Simulation summary

Tungsten at the indium position in InAs (q = +1, 2 unpaired spins) was studied in DFT-r2SCAN (remark: the host's gap nearly or wholly closes in this functional), where its radial force constant kr between W and each of its 4 nearest As neighbours equals 8.6 eV/Å².